| Compound | System | Functional | Remark | Result |
|---|---|---|---|---|
| hexagonal 4H-SiC(0001) with one OH per top-layer Si | ordered monolayer of the silanetriol C6H3F5O3Si (O-H* + R-Si(OH)3 → O-Si(OH)2R* + H2O, R = pentafluorophenyl) | rev-vdW-DF2 | not checked against measurements; on the hexagonally stacked one of this polytype's two terraces; the silanes aren't cross-linked; a small difference, which magnifies errors | differential reaction energy per molecule from 3.05 to 3.49 molecules/nm² (negative = favorable) 2.4 eV; differential reaction energy per molecule from 3.49 to 4.07 molecules/nm² (negative = favorable) 2.4 eV |
| clean TiC(100) surface | ordered monolayer of the thiol C4H10S (R-SH → RS* + ½ H2, R = butyl) | rev-vdW-DF2 | not checked against measurements; a small difference, which magnifies errors | differential reaction energy per molecule from 3.57 to 4.29 molecules/nm² (negative = favorable) 0.2 eV; differential reaction energy per molecule from 4.29 to 5.36 molecules/nm² (negative = favorable) -1.0 eV |
| clean Re(0001) single-crystal surface | ordered monolayer of the phosphonic acid C12H27O3P (R-PO(OH)2 → RPO3H* + ½ H2, R = dodecyl) | BEEF-vdW on rev-vdW-DF2 geometries | not checked against measurements; a small difference, which magnifies errors | differential reaction energy per molecule from 3.81 to 4.36 molecules/nm² (negative = favorable) -2.6 eV; differential reaction energy per molecule from 4.36 to 5.08 molecules/nm² (negative = favorable) -1.0 eV |
| clean Ni(111) single-crystal surface | ordered monolayer of the sulfonic acid C12H26O3S (R-SO3H → RSO3* + ½ H2, R = dodecyl) | BEEF-vdW on rev-vdW-DF2 geometries | not checked against measurements; a small difference, which magnifies errors | differential reaction energy per molecule from 3.21 to 3.85 molecules/nm² (negative = favorable) -0.3 eV; differential reaction energy per molecule from 3.85 to 4.81 molecules/nm² (negative = favorable) -2.6 eV |
| clean Al(111) single-crystal surface | ordered monolayer of the thiol C11H24S (R-SH → RS* + ½ H2, R = undecyl) | rev-vdW-DF2 | not checked against measurements; a thicker slab binds a little more weakly; a small difference, which magnifies errors | differential reaction energy per molecule from 3.63 to 4.15 molecules/nm² (negative = favorable) -1.7 eV; differential reaction energy per molecule from 4.15 to 4.84 molecules/nm² (negative = favorable) -1.6 eV |
| clean RuO2(110) surface | ordered monolayer of the amine C18H39N (R-NH2 → RNH2*, R = octadecyl) | r2SCAN+rVV10 on rev-vdW-DF2 geometries | not checked against measurements; r2SCAN+rVV10's magnetism here may be an artefact; a small difference, which magnifies errors; at one density or more, without spin, though the layer may be magnetic | differential reaction energy per molecule from 2.55 to 3.40 molecules/nm² (negative = favorable) -2.9 eV; differential reaction energy per molecule from 3.40 to 5.10 molecules/nm² (negative = favorable) -1.5 eV |
| clean NiAl(110) surface | ordered monolayer of the phosphonic acid C12H27O3P (R-PO(OH)2 → RPO3* + H2, R = dodecyl) | rev-vdW-DF2 | not checked against measurements; a small difference, which magnifies errors; at one density or more, the molecules pull a cation off the surface, and may etch it | differential reaction energy per molecule from 3.46 to 4.33 molecules/nm² (negative = favorable) -0.4 eV |
| clean Pd(111) single-crystal surface | ordered monolayer of the carboxylic acid C19H38O2 (R-COOH → RCOO* + ½ H2, R = octadecyl) | optB88-vdW on rev-vdW-DF2 geometries | not checked against measurements; r2SCAN+rVV10's magnetism here may be an artefact; a small difference, which magnifies errors | differential reaction energy per molecule from 3.81 to 4.36 molecules/nm² (negative = favorable) -2.6 eV; differential reaction energy per molecule from 4.36 to 5.09 molecules/nm² (negative = favorable) -1.5 eV |
| clean Ir(111) single-crystal surface | ordered monolayer of the phosphonic acid C6H7O3P (R-PO(OH)2 → RPO3* + H2, R = phenyl) | r2SCAN+rVV10 on rev-vdW-DF2 geometries | not checked against measurements; a thicker slab probably binds a little more strongly; a small difference, which magnifies errors | differential reaction energy per molecule from 3.93 to 4.49 molecules/nm² (negative = favorable) -2.0 eV; differential reaction energy per molecule from 4.49 to 5.24 molecules/nm² (negative = favorable) -2.1 eV |
| bare AlN(10-10) | ordered monolayer of the alcohol C10H5F17O (R-OH → RO* + H*, R = 1H,1H,2H,2H-perfluorodecyl, H* on a surface anion) | rev-vdW-DF2 | not checked against measurements; a small difference, which magnifies errors | differential reaction energy per molecule from 2.16 to 2.59 molecules/nm² (negative = favorable) -3.9 eV; differential reaction energy per molecule from 2.59 to 3.24 molecules/nm² (negative = favorable) -3.2 eV |
| bare rutile TiO2(110) | ordered monolayer of the phosphonic acid C11H25O4P (R-PO(OH)2 → RPO3H* + H*, R = 11-hydroxyundecyl, H* on a surface anion) | BEEF-vdW on rev-vdW-DF2 geometries | not checked against measurements; sensitive to the slab's thickness; a small difference, which magnifies errors; at one density or more, protons moved, so the layer isn't quite the equation's product | differential reaction energy per molecule from 2.61 to 3.49 molecules/nm² (negative = favorable) -2.1 eV |
| bare Ag(111) | ordered monolayer of the carboxylic acid C12H25NO2 (R-COOH → RCOO* + ½ H2, R = 11-aminoundecyl) | rev-vdW-DF2 | not checked against measurements; a small difference, which magnifies errors | differential reaction energy per molecule from 3.97 to 4.63 molecules/nm² (negative = favorable) -0.8 eV; differential reaction energy per molecule from 4.63 to 5.56 molecules/nm² (negative = favorable) -1.8 eV |
| (111) face of Ge with one Ge–H bond per top-layer atom | ordered monolayer of the alkyne C10H18 (Ge-H* + R-C≡CH → Ge-CH=CHR*, R = octyl) | rev-vdW-DF2 | not checked against measurements; a small difference, which magnifies errors | differential reaction energy per molecule from 3.61 to 4.81 molecules/nm² (negative = favorable) -2.8 eV |
| bare Au(111) | ordered monolayer of the alcohol C8H18O (R-OH → RO* + ½ H2, R = octyl) | optB88-vdW on rev-vdW-DF2 geometries | not checked against measurements; without the herringbone reconstruction; a small difference, which magnifies errors | differential reaction energy per molecule from 3.92 to 4.58 molecules/nm² (negative = favorable) -0.7 eV; differential reaction energy per molecule from 4.58 to 5.49 molecules/nm² (negative = favorable) 0.1 eV |
| clean Cu(110) single-crystal surface | ordered monolayer of the phosphonic acid C18H39O3P (R-PO(OH)2 → RPO3H* + ½ H2, R = octadecyl) | optB88-vdW on rev-vdW-DF2 geometries | not checked against measurements; a thicker slab binds a little more weakly; a small difference, which magnifies errors | differential reaction energy per molecule from 3.19 to 3.72 molecules/nm² (negative = favorable) -5.1 eV; differential reaction energy per molecule from 3.72 to 4.46 molecules/nm² (negative = favorable) -5.1 eV |
| (110) face of Si with one Si–H bond per top-layer atom | ordered monolayer of the alkyne C14H26 (Si-H* + R-C≡CH → Si-CH=CHR*, R = dodecyl) | r2SCAN+rVV10 on rev-vdW-DF2 geometries | not checked against measurements; a small difference, which magnifies errors | differential reaction energy per molecule from 3.19 to 4.79 molecules/nm² (negative = favorable) -2.9 eV |